Formula  Symmetry  Method  Result  measured
SrAl2ThO6  P4/mmm, No. 123  r2SCAN  ρ 7.29 g/cm^3; decomposition energy (negative if stable) 41 meV/atom; atomisation energy per atom 6.74 eV/atom  -
CsKIn2F6  Pc, No. 7  HSE06  calculated direct band gap 4.83 eV; calculated SOC-corrected band gap 4.72 eV  -
Li3Ba5Ag2Te5F5  P2/c, No. 13  HSE06  E_f -2.37 eV/atom  -
LiBeB5As  Cmce, No. 64  r²SCAN+rVV10  E_f -0.22 eV/atom  -
BaMg2AlSb3(13-2) surface  C2/m, No. 12  r²SCAN+rVV10  γ_surf 0.57 J/m²  -
CuMn3O7  P-1, No. 2  r²SCAN+U  mean atomic volume 10.3 A^3/atom  -
Bi3Al5O12  Ia-3d, No. 230  r²SCAN+rVV10  magnetic moment per atom 0.00 μB per atom  -
Mg5Zn3Ta4O18  P3, No. 143  r2SCAN  bulk elastic modulus 166 GPa  -
AgGaTeSe  I212121  r²SCAN+rVV10  magnetic moment per atom 0.00 μB per atom  -
As4O6  Cmcm  HSE06  calculated band-gap energy 5.28 eV  As4O6 (monoclinic, P21/c): band gap = 4.0 eV
Cs6PtGa4S10  P-1, No. 2  r2SCAN  ρ 3.95 g/cm^3; decomposition energy (negative if stable) 8 meV/atom; atomisation energy per atom 3.62 eV/atom  -
Zn4N2BrCl  I-42m, No. 121  r2SCAN  mean atomic volume 16.7 A^3/atom  -